DFT results

crystal  symmetry  case  method  result
rhombohedral In6MoO12 (indium molybdenum oxide)  R-3  -  DFT-HSE06  theoretical energy gap 3.7 eV
rhombohedral Ag8BiTe6 (silver bismuth telluride)  R-3  neutral Ag vacancy (V_Ag), under silver-rich conditions  r2SCAN+rVV10  energy of formation 0.7 eV
TbRh2Ge2  I4/mmm  (105) surface  DFT-r2SCAN  workfunction 4.0 eV
orthorhombic BaSi2  Pnma  (001) surface  DFT-r2SCAN  IP 3.3 eV